Relaxed structures from a DFT study of an ordered monolayer of the carboxylic acid C12H25NO2 (R-COOH → RCOO* + H*, R = 11-aminoundecyl, H* on a surface anion) on bare monoclinic ZrO2(-111)

They can include metastable forms, forms that only their symmetry keeps from distorting, and reference structures, such as a clean host or a free molecule. Many lattices were held, and may come from another functional. Learned potentials proposed many of the starting structures, and made any amorphous part.

A slab (24 C, 50 H, 2 N, 28 O and 12 Zr atoms), relaxed in rev-vdW-DF2 with the first 12 atoms held:
116
Lattice="6.3199 3.705 0 -5.6504 3.705 0 0 0 48" pbc="T T F"
O -3.968 3.232 1
O 5.032 4.147 1.446
O -1.214 4.237 1.537
Zr -2.443 2.347 1.899
O 2.582 4.364 1.926
O 1.8 2.027 2.142
Zr 3.832 2.599 2.155
Zr 0.589 0.353 2.428
Zr 0.657 3.833 2.431
O 0.226 5.848 2.948
O -0.562 2.257 3.149
O -3.377 3.098 3.498
O 3.772 2.973 4.14
O 1.047 3.918 4.525
O 0.243 0.307 4.751
Zr -0.112 5.783 5.082
O -1.401 4.165 5.215
Zr -0.27 2.313 5.319
Zr -3.358 3.568 5.506
O -2.216 1.728 5.614
Zr 2.817 3.85 5.779
O 1.799 1.88 6.053
O 1.668 5.687 6.311
O 4.507 2.901 6.673
O -0.225 2.776 7.383
O -2.996 3.695 7.716
O 2.457 3.74 7.915
Zr 1.479 1.774 8.186
O 0.19 0.186 8.301
Zr 2.004 5.762 8.487
Zr 4.553 3.373 8.712
O 0.041 5.165 8.774
Zr -1.252 3.557 9.027
O -2.295 1.65 9.155
O -2.438 5.452 9.509
O 0.499 2.567 9.868
H -2.658 5.424 10.581
O 1.792 6.309 10.577
H 0.478 2.351 10.817
O 5.3 3.307 10.803
O -1.41 3.55 11.28
C 0.753 6.597 11.277
O -2.862 5.153 11.921
C -2.07 4.186 12.175
H 1.185 4.271 12.631
H 2.672 5.207 12.672
C 0.877 6.408 12.767
C 1.664 5.142 13.117
H -4.93 3.599 13.167
H -0.138 6.4 13.199
H -1.52 1.679 13.444
H -0.05 2.65 13.516
C -1.88 3.808 13.633
C -1.064 2.554 13.942
H -2.888 3.736 14.081
H -1.424 4.691 14.12
H 2.105 2.776 14.494
H 3.576 3.74 14.557
C 1.76 4.909 14.621
C 2.558 3.658 14.985
H 0.742 4.832 15.053
H 2.218 5.792 15.105
H 0.848 1.147 15.448
H 5.688 3.888 15.414
C -0.971 2.322 15.456
C -0.176 1.083 15.867
H -1.993 2.249 15.877
H -0.521 3.214 15.932
H -2.681 4.998 16.425
C 2.651 3.433 16.493
H -1.193 5.947 16.453
C 3.439 2.183 16.884
H 1.629 3.368 16.917
H 3.111 4.32 16.969
C -0.091 0.897 17.385
H -3.938 3.403 17.39
H 0.893 6.164 17.356
H -1.115 0.847 17.803
H 0.372 1.793 17.84
C -4.962 3.356 17.809
H -1.778 3.548 18.33
H -0.297 4.506 18.378
C -2.11 5.686 18.396
H 2.521 1.923 18.824
C -1.32 4.441 18.798
H 4.005 2.875 18.854
H 1.78 4.736 19.267
H 3.258 5.695 19.314
C 1.444 6.874 19.325
C 2.235 5.631 19.734
H -4.413 4.064 19.782
H 0.425 6.819 19.753
H -0.88 2.098 20.272
H 0.59 3.076 20.301
C -1.236 4.241 20.311
C -0.434 3.004 20.719
H -2.26 4.162 20.725
H -0.802 5.14 20.786
H 2.762 3.29 21.149
H 4.19 4.323 21.186
C 2.328 5.419 21.246
C 3.177 4.203 21.614
H -3.563 2.619 21.717
H 1.311 5.319 21.668
H 1.295 1.576 22.147
C -0.343 2.828 22.231
N 0.364 1.581 22.579
H -1.362 2.77 22.654
H 0.121 3.735 22.67
H 5.258 3.311 23.045
C 3.329 3.972 23.115
N 4.349 2.941 23.353
H 2.372 3.625 23.543
H 0.529 1.542 23.589
H 3.56 4.944 23.607
H 4.432 2.735 24.351

A slab (24 C, 50 H, 2 N, 28 O and 12 Zr atoms), relaxed in rev-vdW-DF2 with the first 12 atoms held:
116
Lattice="6.3199 3.705 0 -5.6504 3.705 0 0 0 48" pbc="T T F"
O -3.968 3.232 1
O 5.032 4.147 1.446
O -1.214 4.237 1.537
Zr -2.443 2.347 1.899
O 2.582 4.364 1.926
O 1.8 2.027 2.142
Zr 3.832 2.599 2.155
Zr 0.589 0.353 2.428
Zr 0.657 3.833 2.431
O 0.226 5.848 2.948
O -0.562 2.257 3.149
O -3.377 3.098 3.498
O 3.772 2.971 4.141
O 1.047 3.918 4.526
O 0.242 0.306 4.754
Zr -0.11 5.782 5.082
O -1.4 4.164 5.219
Zr -0.269 2.313 5.32
Zr -3.356 3.567 5.506
O -2.216 1.728 5.614
Zr 2.818 3.849 5.78
O 1.799 1.88 6.054
O 1.669 5.686 6.314
O 4.508 2.901 6.675
O -0.226 2.771 7.386
O -2.996 3.695 7.719
O 2.458 3.738 7.919
Zr 1.479 1.773 8.186
O 0.191 0.184 8.311
Zr 2.004 5.761 8.489
Zr 4.554 3.37 8.715
O 0.04 5.162 8.775
Zr -1.252 3.554 9.033
O -2.295 1.648 9.162
O -2.439 5.449 9.515
O 0.501 2.566 9.87
H -2.659 5.423 10.577
O 1.789 6.299 10.583
H 0.483 2.347 10.819
O 5.297 3.296 10.81
O -1.407 3.549 11.284
C 0.751 6.588 11.283
O -2.868 5.142 11.933
C -2.07 4.181 12.182
H 1.182 4.262 12.644
H 2.671 5.196 12.671
C 0.878 6.401 12.774
C 1.666 5.134 13.124
H -4.926 3.592 13.169
H -0.135 6.395 13.209
H -1.525 1.671 13.46
H -0.049 2.634 13.514
C -1.872 3.803 13.639
C -1.061 2.546 13.95
H -2.877 3.739 14.095
H -1.407 4.685 14.121
H 2.109 2.77 14.501
H 3.584 3.727 14.547
C 1.774 4.904 14.627
C 2.57 3.651 14.986
H 0.76 4.834 15.07
H 2.241 5.787 15.106
H 0.856 1.135 15.444
H 5.69 3.886 15.435
C -0.955 2.323 15.464
C -0.162 1.081 15.876
H -1.974 2.258 15.895
H -0.495 3.215 15.93
H -2.671 4.988 16.422
H -1.174 5.923 16.423
C 2.681 3.425 16.493
C 3.465 2.17 16.872
H 1.665 3.367 16.93
H 3.154 4.309 16.963
C -0.059 0.903 17.393
H -3.918 3.392 17.371
H 0.903 6.168 17.375
H -1.077 0.864 17.827
H 0.419 1.797 17.837
C -4.933 3.357 17.812
H -1.8 3.524 18.334
H -0.286 4.428 18.313
C -2.058 5.672 18.381
H 2.581 1.936 18.832
H 4.089 2.849 18.828
C -1.295 4.406 18.771
C -4.814 3.175 19.327
H 1.769 4.734 19.276
H 3.28 5.641 19.273
C 2.269 5.614 19.722
H -4.32 4.059 19.771
H 0.491 6.848 19.771
H -0.931 2.069 20.238
H 0.598 2.951 20.271
C -1.164 4.221 20.283
C -0.426 2.944 20.69
H -2.17 4.23 20.744
H -0.638 5.098 20.707
H 2.531 3.252 21.118
H 4.097 4.066 21.146
C 2.392 5.405 21.233
C 3.081 4.087 21.588
H -3.389 2.552 21.688
H 1.381 5.413 21.685
H 0.09 0.728 22.096
C -0.359 2.742 22.21
H -1.392 2.75 22.607
N 0.323 1.535 22.679
H 1.346 1.641 22.686
H 0.142 3.609 22.677
H -1.338 5.8 22.887
C 3.172 3.807 23.086
N 3.422 2.37 23.31
H 3.935 4.465 23.548
H 2.207 4.049 23.565
H 3.504 2.171 24.31

A slab (24 C, 50 H, 2 N, 28 O and 12 Zr atoms), relaxed in rev-vdW-DF2 with the first 12 atoms held:
116
Lattice="6.3199 3.705 0 -5.6504 3.705 0 0 0 48" pbc="T T F"
O -3.968 3.232 1
O 5.032 4.147 1.446
O -1.214 4.237 1.537
Zr -2.443 2.347 1.899
O 2.582 4.364 1.926
O 1.8 2.027 2.142
Zr 3.832 2.599 2.155
Zr 0.589 0.353 2.428
Zr 0.657 3.833 2.431
O 0.226 5.848 2.948
O -0.562 2.257 3.149
O -3.377 3.098 3.498
O 3.757 2.959 4.136
O 1.046 3.897 4.526
O 0.258 0.323 4.755
Zr -0.106 5.776 5.065
O -1.397 4.166 5.243
Zr -0.271 2.313 5.334
Zr -3.362 3.559 5.52
O -2.22 1.721 5.572
Zr 2.809 3.864 5.779
O 1.804 1.876 6.145
O 1.647 5.684 6.301
O 4.529 2.938 6.625
O -0.263 2.767 7.411
O -2.994 3.504 7.697
O 2.544 3.86 7.933
Zr 1.43 1.749 8.254
O 0.182 0.169 8.411
Zr 4.531 3.246 8.648
Zr 2.018 5.781 8.556
O 0.073 5.187 8.67
Zr -1.252 3.689 9.019
O -2.399 5.447 9.163
O -2.088 1.595 9.431
O 0.476 2.663 9.935
H -2.007 1.406 10.392
O -3.75 3.41 10.354
H 0.945 3.247 10.568
O 1.887 5.074 10.822
O 4.763 2.987 10.944
O -1.116 4.441 11.186
C 2.231 6.237 11.228
C -1.092 5.632 11.64
H -0.006 0.617 12.437
H 1.59 1.355 12.413
C -4.037 2.911 12.673
C 0.986 0.583 12.92
H -2.968 2.927 12.963
C -1.275 5.783 13.148
H 2.677 3.42 13.17
H 4.237 4.234 13.233
H 1.796 5.829 13.267
H -1.811 4.89 13.508
C 3.686 3.36 13.62
H -0.264 5.72 13.596
H -0.852 2.189 14.228
H 0.694 3.033 14.266
C 0.856 0.875 14.409
C 0.141 2.188 14.718
H -5.343 3.751 14.898
H -3.792 4.584 14.881
C 3.585 3.445 15.149
H 1.857 4.741 15.219
H 3.399 5.598 15.249
H 3.057 2.553 15.537
H 4.602 3.399 15.586
C 2.878 4.708 15.647
H -1.771 3.687 16.113
C -0.026 2.411 16.219
H -0.242 4.566 16.158
C -0.77 3.693 16.587
H -0.558 1.544 16.656
H 0.972 2.416 16.7
H -3.765 3.281 17.179
C 2.773 4.833 17.169
H 1.027 6.109 17.152
H 2.255 3.948 17.581
H 3.787 4.82 17.613
C 2.039 6.104 17.603
H -2.672 5.14 18.024
C -0.92 3.873 18.097
H -1.147 6.025 18.082
H -1.439 2.992 18.518
C -1.67 5.143 18.496
H 0.084 3.879 18.565
H 5.809 3.843 19.01
H 1.011 1.022 19.072
C 1.905 6.279 19.117
C -5.166 3.851 19.496
H -3.408 2.589 19.58
H 1.391 5.404 19.557
H 2.077 2.876 19.947
H 3.608 3.75 20.029
C -1.821 5.3 20.01
C 3.077 2.862 20.418
H -2.344 4.414 20.417
H -0.815 5.296 20.474
H -1.442 1.615 20.786
H 0.078 2.506 20.926
C 0.299 0.347 21.001
C -0.472 1.628 21.317
H 0.434 6.885 21.423
H -4.363 4.062 21.499
C 2.907 2.997 21.929
H 2.735 5.055 22.1
H 2.333 2.132 22.305
N 2.166 4.219 22.278
H 3.911 2.937 22.406
H -1.212 3.841 22.586
C -0.744 1.851 22.799
N -1.651 2.998 22.972
H -1.239 0.961 23.228
H 0.222 1.966 23.335
H 1.959 4.233 23.281
H -1.82 3.184 23.964

A slab (12 C, 25 H, 1 N, 26 O and 12 Zr atoms), relaxed in rev-vdW-DF2 with the first 12 atoms held:
76
Lattice="6.3199 3.705 0 -5.6504 3.705 0 0 0 48" pbc="T T F"
O -3.968 3.232 1
O 5.032 4.147 1.446
O -1.214 4.237 1.537
Zr -2.443 2.347 1.899
O 2.582 4.364 1.926
O 1.8 2.027 2.142
Zr 3.832 2.599 2.155
Zr 0.589 0.353 2.428
Zr 0.657 3.833 2.431
O 0.226 5.848 2.948
O -0.562 2.257 3.149
O -3.377 3.098 3.498
O 3.768 2.963 4.14
O 1.048 3.917 4.525
O 0.244 0.312 4.754
Zr -0.097 5.776 5.055
O -1.397 4.167 5.224
Zr -0.273 2.313 5.347
Zr -3.361 3.573 5.515
O -2.221 1.722 5.617
Zr 2.791 3.86 5.775
O 1.8 1.873 6.09
O 1.654 5.7 6.325
O 4.532 2.913 6.641
O -0.212 2.812 7.395
O -2.997 3.648 7.711
O 2.443 3.759 7.88
Zr 1.515 1.775 8.261
O 0.236 0.172 8.486
Zr 2.074 5.761 8.535
Zr 4.552 3.301 8.601
O 0.125 5.199 8.946
Zr -1.255 3.622 9.014
O -2.213 1.555 9.106
O -2.346 5.49 9.357
O 0.476 2.633 9.915
O -3.996 2.739 10.621
H 0.383 2.24 10.801
O -1.886 3.291 11.162
C -2.942 2.605 11.348
H 2.355 3.757 11.286
H 1.434 1.504 12.256
C 2.306 4.195 12.3
H 1.304 4.656 12.375
H 4.392 4.817 12.439
C 3.383 5.268 12.444
C 1.351 2.02 13.234
H 3.437 2.586 13.202
H 0.36 2.517 13.256
C 2.454 3.077 13.332
H 0.89 6.906 13.289
H -3.018 2.082 13.417
C 1.422 0.964 14.336
C -5.382 3.664 14.295
H -3.262 4.137 14.258
H -0.181 4.826 14.308
H -0.69 0.492 14.44
H 2.461 3.509 14.352
H -1.165 2.716 15.238
H 1.995 5.717 15.222
H 1.435 1.467 15.324
C -0.123 5.283 15.315
C 1.044 6.269 15.353
H -1.068 5.841 15.456
C -1.159 3.155 16.253
H 0.948 3.652 16.255
H -2.129 3.674 16.371
C -0.024 4.173 16.363
H 1.094 6.736 16.358
N 4.181 4.743 17.039
H -0.105 1.502 17.157
H 3.262 5.178 17.163
C -1.072 2.023 17.271
H -0.022 4.622 17.376
H 4.238 3.976 17.713
H -1.08 2.455 18.295

A slab (12 C, 25 H, 1 N, 26 O and 12 Zr atoms), relaxed in rev-vdW-DF2 with the first 12 atoms held:
76
Lattice="6.3199 3.705 0 -5.6504 3.705 0 0 0 48" pbc="T T F"
O -3.968 3.232 1
O 5.032 4.147 1.446
O -1.214 4.237 1.537
Zr -2.443 2.347 1.899
O 2.582 4.364 1.926
O 1.8 2.027 2.142
Zr 3.832 2.599 2.155
Zr 0.589 0.353 2.428
Zr 0.657 3.833 2.431
O 0.226 5.848 2.948
O -0.562 2.257 3.149
O -3.377 3.098 3.498
O 3.778 2.996 4.149
O 1.055 3.919 4.523
O 0.246 0.312 4.749
Zr -0.117 5.78 5.09
O -1.413 4.173 5.168
Zr -0.264 2.314 5.294
Zr -3.366 3.583 5.5
O -2.204 1.736 5.649
Zr 2.82 3.852 5.801
O 1.799 1.895 6.085
O 1.665 5.684 6.315
O 4.503 2.877 6.706
O -0.165 2.94 7.309
O -3.01 3.688 7.654
O 2.469 3.784 7.964
Zr 1.525 1.803 8.246
O 0.189 0.243 8.254
Zr 2.047 5.816 8.488
Zr 4.545 3.371 8.757
Zr -1.238 3.621 8.843
O 0.137 5.21 8.922
O -2.265 1.722 9.166
O -2.356 5.43 9.374
O 0.286 2.513 9.928
H -0.083 1.721 10.391
O 1.924 6.534 10.576
O 5.447 3.533 10.844
H 1.762 3.93 11.179
C 0.776 6.468 11.151
H 2.395 1.656 12
H -0.434 4.986 12.037
C 1.647 4.319 12.204
C 0.576 5.408 12.203
H 2.622 4.749 12.487
H 0.301 2.751 12.843
H -2.601 2.987 12.923
C 2.326 2.019 13.044
C 1.298 3.148 13.12
H 0.515 5.918 13.184
H 3.326 2.424 13.291
H -4.652 4.165 13.735
C -2.628 3.424 13.941
H 4.399 4.406 13.959
C -3.648 4.563 13.981
H -1.615 3.837 14.118
H 1.213 3.5 14.168
H 2.374 5.651 14.817
H 1.925 1.238 15.02
C -2.922 2.335 14.973
C 4.38 4.868 14.966
H -0.694 5.844 15.001
H -0.91 1.532 15.143
H 2.987 3.475 15.854
H -2.932 2.792 15.983
H -0.366 3.581 16.041
C 4.029 3.809 16.014
C -0.688 6.304 16.009
H 0.354 6.616 16.204
N -0.207 4.066 16.93
H -2.163 4.998 16.889
H 4.038 4.276 17.018
C -1.087 5.24 17.028
H -0.421 3.391 17.668
H -0.986 5.652 18.047

A slab (12 C, 25 H, 1 N, 26 O and 12 Zr atoms), relaxed in rev-vdW-DF2 with the first 12 atoms held:
76
Lattice="6.3199 3.705 0 -5.6504 3.705 0 0 0 48" pbc="T T F"
O -3.968 3.232 1
O 5.032 4.147 1.446
O -1.214 4.237 1.537
Zr -2.443 2.347 1.899
O 2.582 4.364 1.926
O 1.8 2.027 2.142
Zr 3.832 2.599 2.155
Zr 0.589 0.353 2.428
Zr 0.657 3.833 2.431
O 0.226 5.848 2.948
O -0.562 2.257 3.149
O -3.377 3.098 3.498
O 3.772 2.983 4.151
O 1.053 3.913 4.524
O 0.248 0.309 4.75
Zr -0.117 5.779 5.093
O -1.409 4.171 5.199
Zr -0.264 2.309 5.293
Zr -3.369 3.569 5.503
O -2.211 1.731 5.622
Zr 2.82 3.853 5.807
O 1.801 1.884 6.094
O 1.659 5.679 6.321
O 4.521 2.909 6.705
O -0.192 2.861 7.32
O -3.032 3.66 7.661
O 2.46 3.764 7.967
Zr 1.518 1.792 8.244
O 0.207 0.223 8.388
Zr 2.028 5.786 8.529
Zr 4.538 3.325 8.772
Zr -1.259 3.602 8.842
O 0.099 5.172 8.826
O -2.268 1.692 9.195
O -2.377 5.405 9.39
O 0.303 2.576 9.955
H -0.119 1.822 10.42
O 1.888 6.368 10.642
O 5.415 3.438 10.842
C 0.939 6.929 11.299
H 1.905 1.475 11.643
H 2.941 3.543 12.631
C -3.834 4.711 12.637
C -5.048 3.753 12.672
H -2.9 4.139 12.782
H -0.288 0.563 13.06
H 1.478 6.602 13.339
H 0.753 2.668 13.498
C 2.861 3.104 13.645
H -2.329 1.933 13.653
C 1.696 2.116 13.681
H 3.814 2.565 13.814
H 1.764 4.762 14.487
H 1.597 1.68 14.695
H -1.292 4.044 14.654
C 2.715 4.225 14.675
C 3.878 5.217 14.673
H 4.819 4.682 14.897
H -3.526 3.216 15.47
H -0.28 6.154 15.583
C -2.594 2.655 15.677
C -1.402 3.613 15.669
H 2.61 3.784 15.686
H -0.478 3.036 15.859
H -2.463 5.298 16.522
C -0.345 5.735 16.604
H -2.709 2.228 16.695
C -1.514 4.752 16.684
H 0.605 5.191 16.775
N -0.025 0.443 17.378
H 4.251 3.717 17.44
H -4.766 3.696 17.509
C 5.205 3.184 17.595
H -1.573 4.327 17.706
H -0.075 1.21 18.052
H -0.476 6.478 18.628
